MgTiN2 in R-3m was studied in r²SCAN+rVV10, where its volume equals 10 Å³ per atom.
Zr14Nb2Fe3 in P6/mmm was studied in r2SCAN meta-GGA, where its volume equals 21 Å³ per atom.
Within r2SCAN meta-GGA, HgMnF4 in I41md is found to have a volume of 15 Å³ per atom.
Within r²SCAN+D4, PO2Cl3 in P21 is found to have a volume of 22 Å³ per atom.
Within r2SCAN meta-GGA, CsTiNbO5 in C2/m is found to have a volume of 16 Å³ per atom.
Within r2SCAN meta-GGA, Sr2MnRuO6 in P4/m is found to have a volume of 12 Å³ per atom.
B2H5Cl in P21/m was studied in r²SCAN+rVV10, where its volume equals 12 Å³ per atom.
Within r2SCAN meta-GGA, ThTa2O7 in C2/m is found to have a volume of 12 Å³ per atom.